Calculated properties

At the r2SCAN+rVV10 level, Rb₃USb₃Se₈ (R3̄m) shows an abs(CQ) for Sb of 48.8 MHz and a maximum antimony nuclear quadrupole resonance (NQR) frequency of 13.3 MHz.

At the r2SCAN meta-GGA level, CaLa₂Pd₄Ge₃ (P4̄m2) shows an abs(CQ) for La of 31.0 MHz and a maximum lanthanum nuclear quadrupole resonance (NQR) frequency of 6.27 MHz.

According to r2SCAN meta-GGA, La₂RuAu (P2/m) has an abs(CQ) for Ru of 135 MHz and a maximum ruthenium nuclear quadrupole resonance (NQR) frequency of 40.3 MHz.

According to r2SCAN meta-GGA, PaSc₃Ru₃ (R3m) has an abs(CQ) for Ru of 161 MHz and a maximum ruthenium nuclear quadrupole resonance (NQR) frequency of 47.9 MHz.

At the r2SCAN meta-GGA level, Ca₄Ru₆O₁₉ (I23) shows an abs(CQ) for Ru of 54.9 MHz and a maximum ruthenium nuclear quadrupole resonance (NQR) frequency of 16.3 MHz.

At the r2SCAN meta-GGA level, MgNbIr₂ (P4/mmm) shows an abs(CQ) for Nb of 7.22 MHz and a maximum niobium nuclear quadrupole resonance (NQR) frequency of 1.20 MHz.

According to r2SCAN+rVV10, C10H14B2Cl4MnN2O4 (P-1) has an abs(CQ) for Mn of 14.9 MHz, a maximum manganese nuclear quadrupole resonance (NQR) frequency of 4.30 MHz, a zz component of the B electric-field-gradient tensor in its principal axis system of 2.99 ×10²¹ V/m², a quadrupole asymmetry parameter for boron of 0.28, an abs(CQ) for B of 2.94 MHz and a maximum boron nuclear quadrupole resonance (NQR) frequency of 1.49 MHz.

According to r2SCAN meta-GGA, Nb₃Zn₃N (Fd3̄m) has an abs(CQ) for N of 0.055 MHz and a maximum nitrogen nuclear quadrupole resonance (NQR) frequency of 0.041 MHz.

According to r2SCAN+rVV10, Y₆BiAs₂Se₃ (C2/m) has an abs(CQ) for As of 10.8 MHz and a maximum arsenic nuclear quadrupole resonance (NQR) frequency of 5.59 MHz.

At the r2SCAN meta-GGA level, CuCo₂Se₄ (C2/m) shows an abs(CQ) for Co of 14.7 MHz and a maximum cobalt nuclear quadrupole resonance (NQR) frequency of 3.08 MHz.

According to r2SCAN meta-GGA, Ba₂SrRhO₆ (C2/m) has an abs(CQ) for Sr of 14.8 MHz, a maximum strontium nuclear quadrupole resonance (NQR) frequency of 2.40 MHz, a zz component of the Rh electric-field-gradient tensor in its principal axis system of -0.53 ×10²¹ V/m² and a quadrupole asymmetry parameter for rhodium of 0.69.

At the r2SCAN+rVV10 level, BaLaCuSe3 (Pnma) shows an abs(CQ) for La of 17.8 MHz, a maximum lanthanum nuclear quadrupole resonance (NQR) frequency of 3.79 MHz, a zz component of the Cu electric-field-gradient tensor in its principal axis system of -1.30 ×10²¹ V/m², a quadrupole asymmetry parameter for copper of 0.01, an abs(CQ) for Cu of 6.94 MHz and a maximum copper nuclear quadrupole resonance (NQR) frequency of 3.47 MHz.

At the r2SCAN+rVV10 level, β-ZrNCl shows an abs(CQ) for N of 0.295 MHz, a maximum nitrogen nuclear quadrupole resonance (NQR) frequency of 0.222 MHz, a zz component of the Cl electric-field-gradient tensor in its principal axis system of 1.40 ×10²¹ V/m², a quadrupole asymmetry parameter for chlorine of 0.00, an abs(CQ) for Cl of 2.76 MHz and a maximum chlorine nuclear quadrupole resonance (NQR) frequency of 1.38 MHz.

According to r2SCAN+U, MnTa2O6 (Pbcn) has an abs(CQ) for Ta of 1084 MHz and a maximum tantalum nuclear quadrupole resonance (NQR) frequency of 228 MHz.

At the r2SCAN meta-GGA level, CuAuIn₂S₄ (Fmm2) shows an abs(CQ) for In of 103 MHz and a maximum indium nuclear quadrupole resonance (NQR) frequency of 16.3 MHz.

At the r2SCAN+U level, CoMnAlO₄ (P4₁22) shows an abs(CQ) for Mn of 2.37 MHz, a maximum manganese nuclear quadrupole resonance (NQR) frequency of 0.675 MHz, a zz component of the Al electric-field-gradient tensor in its principal axis system of -1.21 ×10²¹ V/m², a quadrupole asymmetry parameter for aluminum of 0.07, an abs(CQ) for Al of 4.29 MHz and a maximum aluminum nuclear quadrupole resonance (NQR) frequency of 1.29 MHz.